DFT results

According to ωB97X-D3(BJ), the gas-phase protolysis RuCp2 + CH3CH2OH → Ru(CH3CH2O)Cp + CpH has a Ru-C distance (reacting bond in the first reactant) of 2.17 Å, a Ru-C Mayer bond order (reacting bond in the first reactant) of 2.44, a Hirshfeld charge on the Ru in the first reactant of 0.30 e, a H-O distance (reacting bond in the second reactant) of 0.96 Å and a H-O Mayer bond order (reacting bond in the second reactant) of 0.98.
According to ωB97X-D3(BJ), the product complex of the gas-phase reaction Ru(dmpd)2 + SiH(NH2)3 → RuH(dmpd) + Si(NH2)3(CH(C(CH2)(CH3))2) (singlet; second reactant: a molecular model of a hydride on nitride; surface modeled: silicon nitride; dmpd: 2,4-dimethylpentadienyl) has a Ru-C distance (bond that the reaction breaks) of 2.14 Å, a Ru-C Mayer bond order (bond that the reaction breaks) of 1.34, a Si-H distance (bond that the reaction breaks) of 2.71 Å, a Si-H Mayer bond order (bond that the reaction breaks) of 0.05, a Ru-H distance (bond that the reaction forms) of 1.60 Å and a Ru-H Mayer bond order (bond that the reaction forms) of 0.79.